Calculated properties

- Mo3Ta5 (space group P4/mmm, tetragonal), (110) slab, film thickness 6.8 Å: HSE work function 4.80 eV
- PbZrSr2O6 (space group P21/c, monoclinic), zirconium-site tantalum (Ta_Zr), sublattice concentration 1/4: r²SCAN calculated widest gap near the Fermi level 1.974 eV, calculated gap between filled and empty levels 0.000 eV
- FeCo3 (space group P-3m1), (10-10) surface, 4.2 Å film: GGA-PBEsol calculated band gap 0.00 eV
- AlTiLaGe2 (space group I-4m2, tetragonal), (100) slab, film thickness 6.1 Å: GGA-PBEsol surface energy 1.56 J/m²